Calculated properties

Formula; Symmetry; System; Theory; Remark; Ionization energy [eV]
CsCdAs (100); #129; 13.8 Å thick; LDA; -; 3.08
ordered Hf0.75Zr0.25S0.5Se1.5; #6; freestanding sheet, 2 layers thick; LDA; -; 5.85
MgSnO2 (100); #40; 14.5 Å thick; HISS; -; 5.16
SrMgZn2F8; Cmmm; (010) surface, 7.0 Å film; HSEsol; -; 9.60
SrBiO2Cl; P21/m; (010) surface, 6.3 Å film; HSE06; -; 5.90
MgCd2S3; -; (10-10)-oriented film, ~10 Å slab cut parallel to {211} of the cubic parent structure, with Mn occupying the outermost Cd sites; HSE06; -; 5.90
ordered Cd0.5Hg0.5S (110); #122; 6.2 Å thick; HISS; -; 6.58
Ba2InO3Cl; P4/nmm; (100) surface, 8.4 Å film; r²SCAN; -; 4.89
germanium diarsenide; #55; freestanding sheet, layer number N = 1; TM; -; 5.23
SrCaNF; R3m; (11-20) surface, 7.2 Å film; sX-LDA; -; 2.90
Rb2NaCrF6; Fm-3m; (110) surface, 5.9 Å film; PBEsol; -; 4.21
BaCoTe2O8; C2/m; (100) surface, 8.4 Å film; HISS; -; 7.60
Nb4GeSe8 (001); #216; 10.4 Å thick; HSE06; -; 5.11
FrKCl2 (11-20); #166; 7.0 Å thick; PBEsol+SOC; -; 5.30
Cd2SeTe; Pmc21; (010) surface, 7.7 Å film; HSE12s+SOC; -; 5.71
ScIn3GaN5; R3m; (11-20) surface, 5.2 Å film; r²SCAN; -; 4.83
Ag2GeSSe2 (100); #36; 12.1 Å thick; HISS; doubtful: this k-mesh is coarse for a metal; 6.30
SrHgO2; -; (11-20)-oriented film, thickness ≈ 12 Å, Mg substituted for the outermost Hg; HSEsol; -; 5.26
KRhSe2 (10-10); #164; 13.2 Å thick; TASK; -; 3.49
Pb2CdSeTe2 (110); #12; 12.5 Å thick; HSE06; -; 5.10
Cd2HgTe3 (010); #9; 20.7 Å thick; HISS; -; 5.85
CdSn2I6; C2/m; sheet, 1 layer; rVV10; -; 5.92
ordered In0.8Ga0.2P (100); #119; 4.1 Å thick; PBEsol; -; 5.36
cobalt(II) oxide (11-20); #186; 8.6 Å thick; HSE06; "not the ground state; doubtful"; 6.46